Compound, Space group, System, Theory, Result
cubic scandium tin nitride (Sc6Sn2N), Fm-3m, -, r2SCAN, ΔHf -0.92 eV per atom
eta-Ti3N2, R-3m, "(11-20) surface, 4.5 Å film", PBEsol, calculated bandgap energy 0.00 eV